Calculated properties

Task: estimate the DFT-HSE06 result for a Ga-on-As antisite defect adjacent to a C substitutional on As in ZB GaAs (charge 0, spin 1/2, about Cs symmetry, nucleus: As with 4 Ga at 2.46 to 2.48 Å, 3.79 Å from the atom with the most spin, mean of 2 alike) (remark: probably depends on the cell's size).
Answer: quadrupole coupling eQVzz/h of ⁷⁵As 29.7 MHz, field-gradient asymmetry η 0.40, net spin on the atom (in its Voronoi cell) 0.028 electrons, net s spin on the atom (in its PAW sphere) 0.001 electrons, net p spin on the atom (in its PAW sphere) 0.015 electrons and net d spin on the atom (in its PAW sphere) 0.001 electrons